Simulation summary

Within transition-state theory on optB88-vdW//r2SCAN+rVV10 (no better than guessing on published processes), the initial uptake of bis(cyclopentadienyl)dihydridomolybdenum after the inhibitor aniline (100 Pa; a full layer wherever it stays) on Mo(110) (bare) against a-Si3N4 terminated by NH2 at 4.3 per nm² and NH at 4.3 per nm² (precursor supplied at 10 Pa) (remark: r2SCAN+rVV10 missed its lab check on sticking probabilities; first steps on ideal surfaces, not a film's selectivity; one patch of a glass that a learned potential made; the slab has a lower form; this approach missed its lab check on selectivity; uptake on Mo(110) is rough) is found to have a log10(R_Mo(110)/R_Si3N4) for uptake at 150 °C of -2.6, a log10(R_Mo(110)/R_Si3N4) for uptake at 250 °C of -2.0 and a log10(R_Mo(110)/R_Si3N4) for uptake at 350 °C of -1.6.